Calculated properties

Formula  Symmetry  System  Method  Remark  Surface energy [J/m²]  experimental value
In2GaAl2P5  Cm  (010) surface, 8.0 Å film  DFT-PBE  -  0.69  -
FeB-type YNi(010) surface  -  t_film = 4.1 Å  SevenNet-l3i5 (machine-learned potential)  -  1.03  -
orthorhombic Ge1 O4 Ti1(100) surface  Cmmm  t_film = 13.0 Å  SevenNet-0 (machine-learned potential)  -  0.46  -
CuPt-ordered InAs0.5Sb0.5(11-20) surface  -  t_film = 8.9 Å  DFT-PBE  doubtful: it includes the strain energy of another functional's geometry  0.35  -
LiGaS2  R3m  (11-20) surface, 3.6 Å film  MACE-MPA-0 (machine-learned potential)  -  0.04  -
rhombohedral Pt1 Te1(11-20) surface  R-3m  t_film = 5.9 Å  vdW-DF-C09  doubtful: it includes the strain energy of another functional's geometry  1.28  -
rocksalt AgCl(110) surface  -  t_film = 21.2 Å  DFT-PBEsol  -  0.38  -
PtPdGeSi  Pmc21  (010) surface, 18.3 Å film  DFT-PBEsol  -  1.72  -
bcc In(110) surface  -  t_film = 8.1 Å  MACE-MPA-0 (machine-learned potential)  -  0.32  In (I4/mmm): mean surface energy 0.63 J/m² (generally measured just below the melting point)
rhombohedral Mo1 N1 W1(11-20) surface  R3m  t_film = 7.2 Å  DFT-PBEsol  -  3.20  -
monoclinic Ge1 N2 O1 Si1(010) surface  Cc  t_film = 11.4 Å  DFT-PBEsol  doubtful: it includes the strain energy of another functional's geometry  1.89  -
InTe-II(001) surface  -  t_film = 6.3 Å  PET-OMat-S (machine-learned potential)  -  0.09  -
YPt2Si2  P4/nmm  (100) surface, 4.2 Å film  DFT-PBEsol  doubtful: it includes the strain energy of another functional's geometry  1.57  -
antifluorite Ca2Si(111) surface  -  t_film = 4.1 Å  PET-OMAD-S (machine-learned potential)  -  0.49  -
monoclinic B8 Fe1 Mn1(110) surface  P2/m  t_film = 10.0 Å  MACE-MPA-0 (machine-learned potential)  -  1.99  -
monoclinic As4 Ga3 In3 Sb2(010) surface  Cm  t_film = 19.2 Å  DFT (LDA)  doubtful: it includes the strain energy of another functional's geometry  0.70  -
tetragonal Bi2 Pd1(100) surface  I4/mmm  t_film = 5.0 Å  RPBE  doubtful: it includes the strain energy of another functional's geometry  0.48  -
wurtzite GaAs(10-10) surface  -  t_film = 6.9 Å  DFT (LDA)  doubtful: it includes the strain energy of another functional's geometry  0.67  GaAs (F-43m): surface energy 0.76 J/m² (single crystal, (110) face, double cantilever beam)
Pd(111) surface  -  t_film = 8.9 Å  DFT-PBEsol  -  1.74  Pd (fcc, Fm-3m): mean surface energy 2.1 J/m²
tetragonal N3 Ti2 V1(001) surface  I4/mmm  t_film = 12.5 Å  DFT (r2SCAN)  -  1.16  -
Pt3Pd2  C2/m  (100) surface, 4.0 Å film  PET-OMAD-S (machine-learned potential)  -  1.78  -
hexagonal Mo1 Sn2(0001) surface  P6222  t_film = 9.8 Å  DFT (LDA)  -  1.33  -
orthorhombic Hf1 N1 Ti1(100) surface  Cmmm  t_film = 6.9 Å  DFT-PBEsol  -  2.29  -
trigonal C1 Nb1 V1(11-20) surface  P3m1  t_film = 7.5 Å  DFT-PBEsol  -  3.34  -